First-principles data

## Ti5Fe6Al in Immm
DFT-r2SCAN results
Al-site Vzz: -0.18 ×10²¹ V/m²
ηQ(Al): 0.18
magnitude of the Al quadrupole coupling constant: 0.645 MHz
highest nuclear quadrupole resonance frequency of aluminum: 0.192 MHz

## Rb2TaBr6 in Fm-3m
r2SCAN+rVV10 results
theoretical energy gap: 0.22 eV

## ZnBeTe2 in Pmn21
r2SCAN+rVV10 results
mean Bader effective charge QB of Zn: 0.58 e
mean Bader effective charge QB of Be: 1.55 e
mean Bader effective charge QB of Te: -1.07 e

## SrZn2Sn2 in P21/m
DFT-r2SCAN results
dNN(Zn–Sn): 2.62 angstrom
dNN(Sr–Zn): 3.46 angstrom

## Sr2Ir5Ga4 in Fmmm
DFT-r2SCAN results
ε″ (interband, 3 eV): 8.8
ε″ (interband, 5 eV): 5.5

## double perovskite Nd2CoMnO6
r2SCAN+U results
site-averaged Co spin moment (incl. induced contributions): 3 Bohr magnetons
site-averaged Mn spin moment (incl. induced contributions): 3 Bohr magnetons

## TaIrSe4 in Pmn2_1
DFT-r2SCAN results
r2SCAN-calculated gap in the absence of spin-orbit effects: 0.34 eV

## TiFePd2 in P4/mmm
DFT-r2SCAN results
interband ε2 averaged over 800–2500 nm: 30

## Sm10Au3As8O10 in I4/m
DFT-r2SCAN results
density of states at the Fermi level with spin-orbit coupling: 0.05 per eV per atom

## Sc2O(TeO3)2 in C2/c
DFT-HSE06 results
theoretical energy gap: 4.91 eV

## TlNpVO6 in C2
DFT-r2SCAN results
volume: 18.3 Å³/atom

## Ca2W2N5 in C2/m
DFT-r2SCAN results
luminous transmittance of a 10 nm thick film: 72 %
bandwidth of hyperbolic dispersion: 0.57 eV
interband ε2 averaged over 800–2500 nm: 1.2

## LiAc2TaS6 in R-3
r2SCAN shifted to the HSE06 gap results
theoretical onset energy in excess of the band gap Eg: 0.20 eV
E_onset (direct absorption, α = 10/μm): 2.21 eV
direct absorption coefficient at 589 nm: 4.7 per μm
ideal solar cell efficiency η (thickness L = 0.5 μm, direct absorption): 22.4 %

## Sc4GeSiC2 in P-6m2
DFT-r2SCAN results
formation energy per atom: -0.69 eV/atom

## CrFe2CoP2 in Pmc2_1
DFT-r2SCAN results
magnitude of the Co quadrupole coupling constant: 22.6 MHz
highest nuclear quadrupole resonance frequency of cobalt: 4.51 MHz

## Zr3Rh7Si4 in C2/m
DFT-r2SCAN results
interband ε2 averaged over 800–2500 nm: 37